Calculated properties

| Formula | Symmetry | Theory | Result |
|---|---|---|---|
| hcp HTc | - | DFT (r2SCAN) | logarithmic mean energy of the phonons that couple 26.8 meV; London penetration depth without defects in r2SCAN 33 nm; coherence length without defects in r2SCAN 945 nm; product of λ and the phonons' mean square energy in r2SCAN 588 meV² |
| 1T-titanium diselenide | - | DFT-PBEsol | logarithmic mean energy of the phonons that couple 15.1 meV; London penetration depth without defects 85 nm; coherence length without defects 330 nm; spread of the superconducting gap over the Fermi surface 113 %; product of λ and the phonons' mean square energy 161 meV² |
| LiSn | P4/mmm | DFT-PBEsol | logarithmic mean energy of the phonons that couple 11.6 meV; London penetration depth without defects 28 nm; coherence length without defects 817 nm; spread of the superconducting gap over the Fermi surface 29 %; product of λ and the phonons' mean square energy 151 meV²; thermodynamic critical field at 0 K 11 mT |
| La-Pd-Al compound La₃Pd₂Al₇ | R3̄m | DFT-PBEsol | logarithmic mean energy of the phonons that couple 14.1 meV; London penetration depth without defects 61 nm; coherence length without defects 641 nm; product of λ and the phonons' mean square energy 162 meV² |
| SrRhH3 | Pm-3m | DFT (r2SCAN) | logarithmic mean energy of the phonons that couple 76.5 meV; product of λ and the phonons' mean square energy in r2SCAN 2178 meV² |
| Heusler GaRu₂Ti | - | DFT-PBEsol | logarithmic mean energy of the phonons that couple 19.9 meV; London penetration depth without defects 51 nm; coherence length without defects 312 nm; spread of the superconducting gap over the Fermi surface 64 %; product of λ and the phonons' mean square energy 230 meV² |
| Li-Mg-In compound Li₂MgIn | Fm3̄m | DFT-PBEsol | logarithmic mean energy of the phonons that couple 14.7 meV; London penetration depth without defects 35 nm; coherence length without defects 5993 nm; product of λ and the phonons' mean square energy 210 meV² |
| Ti2CuN | P63/mmc | DFT (r2SCAN) | logarithmic mean energy of the phonons that couple 15.1 meV; London penetration depth without defects in r2SCAN 72 nm; coherence length without defects in r2SCAN 2577 nm; product of λ and the phonons' mean square energy in r2SCAN 325 meV² |
| fluorite-type CuAl2 | Fm-3m | DFT-PBEsol | logarithmic mean energy of the phonons that couple 25.7 meV; product of λ and the phonons' mean square energy 234 meV² |
| Li-Cd-Tl compound Li₂CdTl | Fm3̄m | DFT-PBEsol | logarithmic mean energy of the phonons that couple 8.7 meV; London penetration depth without defects 32 nm; coherence length without defects 989 nm; spread of the superconducting gap over the Fermi surface 22 %; product of λ and the phonons' mean square energy 162 meV² |
| ZrTcSi (zirconium technetium silicide) | P6̄2m | DFT-PBEsol | logarithmic mean energy of the phonons that couple 25.0 meV; product of λ and the phonons' mean square energy 161 meV² |
| Sc-Ag-Al compound ScAg₂Al | Fm3̄m | DFT-PBEsol | logarithmic mean energy of the phonons that couple 11.1 meV; product of λ and the phonons' mean square energy 96 meV² |